Simulation summary

formula; symmetry; theory; theoretical least direct gap [eV]
BaCu2O2; I41/amd, #141; DFT-HSE06; 2.58